Calculated properties

Sn2Ag2Ni3Pd (Pm) ((010) biaxial strain, ε = +1.5%) was studied in SevenNet-0 (machine-learned potential), where its strain energy per atom equals 2.210 meV per atom and its half-trace of the in-plane stress tensor (compression negative) equals 1.445 GPa. Within PBE+D3(BJ), LuGa2AlO6 (Cm) (-3% biaxial strain in the (001) plane) is found to have a theoretical lowest direct band-gap energy E_dir of 2.780 eV.